Computed values

- (101) surface of α-cristobalite SiO2 with a single-silanol density of 4.9 nm⁻², C atom (in C8H21HfO4; bonded to 2 H, O and C; C-O 1.45 Å, C-C 1.51 Å) of reacted Hf(OEt)4 (turned into C8H21HfO4 (with H from the slab, on O)), adsorbate coverage of 0.61 per nm²: r2SCAN+rVV10 (remark: other products may be lower) d(C–H) 1.09 Å, height above the topmost non-hydrogen atom of the adsorbate-free surface 1.9 Å